## NbV2Si in Ama2, No. 40, +1% (100) biaxial strain, out-of-plane dimension fixed
r2SCAN meta-GGA results
N(E) within ~0.2 eV of EF: 1.318 states/eV per atom
E_strained − E_unstrained: 4.431 meV/atom
mean in-plane stress σ∥ (positive = tensile): 4.324 GPa

## NaLi2CrO4 in I-42m, No. 121, at 5 gigapascals
DFT (PBEsol) results
N(E) within ~0.2 eV of EF: 0.495 states/eV per atom
near-EF spin polarization: 100 %
largest local spin magnetic moment μ_spin: 0.905 μB

## BaSrCdLaTe4 in P2/m, No. 10
HISS results
N(E) within ~0.2 eV of EF: 0.459 states/eV per atom

## BaBiN3 in Pm-3m, No. 221, lattice fixed to that of BaBiO3
HSE06 hybrid DFT results
N(E) within ~0.2 eV of EF: 0.889 states/eV per atom
elastic stiffness coefficient c11: 217.1 GPa
elastic stiffness coefficient c12: 36.91 GPa
elastic stiffness coefficient c44: -20.84 GPa

## Sr2LiAuIn4 in Amm2, No. 38
HSEsol+SOC results
N(E) within ~0.2 eV of EF: 0.323 states/eV per atom

## Pt5CuSi in P4/mmm, No. 123, lattice fixed to that of Pt5AgSi
r2SCAN meta-GGA results
N(E) within ~0.2 eV of EF: 0.749 states/eV per atom
modulus of rigidity (Hill average): 61.79 GPa
Young's modulus (Voigt–Reuss–Hill average): 166.6 GPa
elastic stiffness coefficient c11: 254.8 GPa
elastic stiffness coefficient c12: 169.5 GPa
elastic stiffness coefficient c13: 140.7 GPa

## Sc5GaTe4 in I4/m, No. 87, at 2 gigapascals
r2SCAN meta-GGA results
N(E) within ~0.2 eV of EF: 0.469 states/eV per atom

## Ta2TiSiC4 in P3m1, No. 156
DFT (PBEsol) results
N(E) within ~0.2 eV of EF: 0.456 states/eV per atom

## LiBa2RuO6 in I4/mmm, No. 139, lattice fixed to that of LiSr2RuO6
HSE06 hybrid DFT results
N(E) within ~0.2 eV of EF: 0.413 states/eV per atom

## TaNiCo4 in F-43m, No. 216, lattice fixed to that of TaIrCo4
mBEEF results
N(E) within ~0.2 eV of EF: 1.073 states/eV per atom
near-EF spin polarization: -56.96 %
largest local spin magnetic moment μ_spin: 1.567 μB

## CaFeSi2 in Cmcm, at 10 GPa
DFT (PBEsol) results
N(E) within ~0.2 eV of EF: 0.722 states/eV per atom
largest local spin magnetic moment μ_spin: 0.000 μB

## TaPt2 in Fd-3m, No. 227
HSEsol results
N(E) within ~0.2 eV of EF: 0.789 states/eV per atom